Computed values

With DFT-PBEsol, we obtain for CoAl₄ (space group Cmmm) an average volume per atom of 14.6 Å^3/atom.